Calculated properties

When the interface between a-Ga$_{0.9}$Si$_{0.1}$O$_{1.13}$N$_{0.28}$ and gallium nitride is calculated with r2SCAN (remark: a learned potential made the glass), the dielectric film density is 4.671 g/cm³.
When the interface between palladium monogermanide and zinc selenide (001) is calculated with r2SCAN with HSE06 band edges (remark: this method failed a lab check: a barrier's change between two contacts on one III–V crystal; this method failed a lab check: a barrier's change between two nitrides or other such compounds on Si or Ge), the n-type Schottky barrier is 1.26 eV and the p-type Schottky barrier is 1.03 eV.
When YPd3 on 4H-SiC(0001) is calculated with r2SCAN, the γ$_{int}$ is 1.23 J m⁻².
When cubic Sr$_{3}$BiN (100) on tetragonal silver pertechnetate (001) is calculated with r2SCAN+rVV10, the work of separation is 1.44 J m⁻², the smallest cross-interface atomic separation is 1.38 Å and the potential step due to the interface dipole is -3.30 eV.
We ran r2SCAN with HSE06 band edges on the interface between ScAu and 4H-SiC (0001) (remark: this method failed its lab check) and found that its n-type Schottky barrier is 1.48 eV and its p-type Schottky barrier is 1.66 eV.
We ran r2SCAN+rVV10 on Cu(111) on V-ended V3Si(111) (A15 structure) and found that its work of separation is 3.42 J m⁻², its effective work of adhesion min(W$_{sep}$, 2γ_metal) is 3.42 J m⁻², its wetting angle is 32 deg and its interface distance d$_{int}$ is 1.90 Å.
When orthorhombic tungsten ditelluride (001) on hexagonal indium nitride (0001)A is calculated with r2SCAN+rVV10 (remark: this method failed a lab check: work of separation), the work of separation is 1.19 J m⁻².
We ran r2SCAN+rVV10 with HSE06 band edges on Pm-3m Ba3SnO(110) on R3m BaTiO3(11-20) (remark: this method failed a lab check: a barrier's change between two metals on one substrate) and found that its n-type Schottky barrier is 0.18 eV and its p-type Schottky barrier is 3.48 eV.